Simulation summary

r2SCAN predicts that the La-Rh-Sn compound LaRh6Sn4 [#187] has an interband contribution to ε2 at 3 eV of 12 and an interband contribution to ε2 at 5 eV of 7.3.
r2SCAN predicts that Ti4NiRh [P4/mmm] has an interband contribution to ε2 at 3 eV of 15 and an interband contribution to ε2 at 5 eV of 10.
r2SCAN gives the titanium nickel arsenide Ti2Ni9As [#123] an interband contribution to ε2 at 3 eV of 20 and an interband contribution to ε2 at 5 eV of 7.4.
r2SCAN gives Pt2AuZn6 [Immm] an interband contribution to ε2 at 3 eV of 7.7 and an interband contribution to ε2 at 5 eV of 4.1.
r2SCAN predicts that CaMo2B6 [Immm] has an interband contribution to ε2 at 0.5 eV of 52, an interband contribution to ε2 at 0.75 eV of 31, an interband contribution to ε2 at 1 eV of 26, an interband contribution to ε2 at 1.25 eV of 22, an interband contribution to ε2 at 1.5 eV of 15 and an interband contribution to ε2 at 2 eV of 14.
r²SCAN+rVV10 predicts that the Ba-Sr-Zn-Bi compound BaSrZn2Bi4 [#107] has an interband contribution to ε2 at 0.5 eV of 22, an interband contribution to ε2 at 0.75 eV of 12, an interband contribution to ε2 at 1 eV of 4.5, an interband contribution to ε2 at 1.25 eV of 3.2, an interband contribution to ε2 at 1.5 eV of 4.5 and an interband contribution to ε2 at 2 eV of 9.4.
r2SCAN gives the Dy-Co-Ga compound DyCoGa5 [#123] an interband contribution to ε2 at 0.5 eV of 35, an interband contribution to ε2 at 0.75 eV of 33, an interband contribution to ε2 at 1 eV of 28, an interband contribution to ε2 at 1.25 eV of 25, an interband contribution to ε2 at 1.5 eV of 23 and an interband contribution to ε2 at 2 eV of 23.
r2SCAN predicts that the Sc-Mg-Sn compound ScMg2Sn3 [#65] has an interband contribution to ε2 at 0.5 eV of 100, an interband contribution to ε2 at 0.75 eV of 51, an interband contribution to ε2 at 1 eV of 40, an interband contribution to ε2 at 1.25 eV of 36, an interband contribution to ε2 at 1.5 eV of 29 and an interband contribution to ε2 at 2 eV of 19.
r2SCAN predicts that the Mn-Ni-In compound MnNi4In [#216] has an interband contribution to ε2 at 3 eV of 8.7 and an interband contribution to ε2 at 5 eV of 7.0.
r2SCAN gives the La-Pd-Pt compound La6Pd5Pt [#71] an interband contribution to ε2 at 3 eV of 8.5 and an interband contribution to ε2 at 5 eV of 11.
r2SCAN predicts that the scandium silicide Sc2Si [#189] has an interband contribution to ε2 at 0.5 eV of 18, an interband contribution to ε2 at 0.75 eV of 17, an interband contribution to ε2 at 1 eV of 15, an interband contribution to ε2 at 1.25 eV of 14, an interband contribution to ε2 at 1.5 eV of 20 and an interband contribution to ε2 at 2 eV of 18.
r2SCAN gives the Ni-In compound Ni3In [#139] an interband contribution to ε2 at 0.5 eV of 88, an interband contribution to ε2 at 0.75 eV of 60, an interband contribution to ε2 at 1 eV of 57, an interband contribution to ε2 at 1.25 eV of 39, an interband contribution to ε2 at 1.5 eV of 27 and an interband contribution to ε2 at 2 eV of 15.
r2SCAN gives UIr3B2 [P6/mmm] an interband contribution to ε2 at 0.5 eV of 65, an interband contribution to ε2 at 0.75 eV of 69, an interband contribution to ε2 at 1 eV of 42, an interband contribution to ε2 at 1.25 eV of 27, an interband contribution to ε2 at 1.5 eV of 23 and an interband contribution to ε2 at 2 eV of 24.
r2SCAN gives RhCu [Pmmn] an interband contribution to ε2 at 3 eV of 14 and an interband contribution to ε2 at 5 eV of 5.5.
r2SCAN predicts that the Zr-Mo-Ga compound Zr2MoGa [#123] has an interband contribution to ε2 at 3 eV of 24 and an interband contribution to ε2 at 5 eV of 10.
r²SCAN+rVV10 predicts that Ac3GeSe2 [Immm] has an interband contribution to ε2 at 0.5 eV of 5.1, an interband contribution to ε2 at 0.75 eV of 1.5, an interband contribution to ε2 at 1 eV of 2.1, an interband contribution to ε2 at 1.25 eV of 4.6, an interband contribution to ε2 at 1.5 eV of 5.7 and an interband contribution to ε2 at 2 eV of 5.4.
r2SCAN gives FePd5Cu4 [P4/mmm] an interband contribution to ε2 at 3 eV of 11 and an interband contribution to ε2 at 5 eV of 5.3.
r2SCAN predicts that the Ir-Cu-Zn compound Ir2Cu3Zn3 [#47] has an interband contribution to ε2 at 0.5 eV of 34, an interband contribution to ε2 at 0.75 eV of 28, an interband contribution to ε2 at 1 eV of 20, an interband contribution to ε2 at 1.25 eV of 17, an interband contribution to ε2 at 1.5 eV of 19 and an interband contribution to ε2 at 2 eV of 16.
r2SCAN gives ZrNbPt4 [C2/m] an interband contribution to ε2 at 3 eV of 28 and an interband contribution to ε2 at 5 eV of 13.
r2SCAN gives Mg2Ni2Al [Immm] an interband contribution to ε2 at 0.5 eV of 90, an interband contribution to ε2 at 0.75 eV of 25, an interband contribution to ε2 at 1 eV of 13, an interband contribution to ε2 at 1.25 eV of 12, an interband contribution to ε2 at 1.5 eV of 15 and an interband contribution to ε2 at 2 eV of 15.
r2SCAN predicts that YScZn2Sn2 [P63/mmc] has an interband contribution to ε2 at 0.5 eV of 6.5, an interband contribution to ε2 at 0.75 eV of 16, an interband contribution to ε2 at 1 eV of 25, an interband contribution to ε2 at 1.25 eV of 26, an interband contribution to ε2 at 1.5 eV of 29 and an interband contribution to ε2 at 2 eV of 23.
r2SCAN gives TiSb2 [I4/mcm] an interband contribution to ε2 at 3 eV of 28 and an interband contribution to ε2 at 5 eV of 11.
r2SCAN predicts that Y2Ir3Ge4 [Cmce] has an interband contribution to ε2 at 3 eV of 12 and an interband contribution to ε2 at 5 eV of 11.
r2SCAN gives the magnesium ruthenium silicide Mg2RuSi [#194] an interband contribution to ε2 at 0.5 eV of 15, an interband contribution to ε2 at 0.75 eV of 8.2, an interband contribution to ε2 at 1 eV of 10, an interband contribution to ε2 at 1.25 eV of 16, an interband contribution to ε2 at 1.5 eV of 14 and an interband contribution to ε2 at 2 eV of 11.